Simulation summary

GaP (F-43m), recoiling Ga atom, bonded to 4 P, 144-atom cell at 0 K, kicked about 3° off [-1-1-1], 68° from pointing at a bonded neighbour, on a line that passes 2.1 Å from the P atom 4.0 Å ahead, one trajectory after a recoil of 9.95 eV by r2SCAN molecular dynamics -> residual Ga vacancy count 1, residual P vacancy count 0.00, final N_int + N_off-site + N_antisite 1, number of atoms that replaced another atom of the same element 0.00, final displacement of the primary knock-on atom 4.6 Å